First-principles data

compound & space group & system & method & remark & surface energy [J/m2] \\
\hline
BaAc2GeSe2 & P-3m1 & (10-11) surface & r2SCAN+rVV10 & - & 0.8 \\
(01-13)-oriented KY$_{2}$SbTe$_{2}$ surface & #164 & - & r2SCAN+rVV10 & - & 0.5 \\
(20-3)-oriented La$_{4}$IrO$_{7}$ surface & #12 & - & r²SCAN & - & 0.9 \\
(001)-oriented CaPbS$_{2}$ surface & #141 & - & r2SCAN+rVV10 & - & 0.5 \\
AcRhSi3 & Cmcm & (100) surface & r²SCAN & - & 1.1 \\
(001)-oriented YHfAg$_{6}$ surface & #99 & - & r²SCAN & - & 1.0 \\
(001)-oriented Y$_{3}$Zr$_{2}$Sn$_{2}$Sb surface & #139 & - & r²SCAN & - & 0.6 \\
(112)-oriented BaCoGa$_{6}$ surface & #123 & - & r²SCAN & - & 0.9 \\
(001)-oriented Sr$_{4}$Cu$_{2}$ScInO$_{6}$Se$_{2}$ surface & #11 & - & r²SCAN & - & 0.8 \\
(001)-oriented Ti$_{2}$Ir$_{2}$PtZn surface & #12 & - & r²SCAN & - & 2.3 \\
(110)-oriented PdRuSbTe$_{3}$ surface & #6 & - & r2SCAN+rVV10 & - & 0.7 \\
Os2Si & P-3m1 & (0001) surface & r2SCAN+rVV10 & - & 2.5 \\
(11-21)-oriented BaMnO$_{2}$ surface & #152 & - & r2SCAN+U & may be polar & 0.9 \\
(001)-oriented Mg$_{2}$In$_{12}$Sn$_{10}$PTe$_{23}$ surface & #44 & - & r2SCAN+rVV10 & - & 0.4 \\
(011)-oriented NaTeO$_{3}$F surface & #14 & - & r2SCAN+rVV10 & - & 0.4 \\
(111)-oriented Eu$_{2}$HoTaO$_{6}$ surface & #14 & - & r²SCAN & - & 1.3 \\